First-principles data

- CsTaAsPO8 in Cm: SevenNet-l3i5 (machine-learned potential) (remark: doubtful: the cell and its end members may not have kept one structure) energy of mixing from CsTaP2O8 and CsTaAs2O8 in the C2/m structure 5.375 meV/atom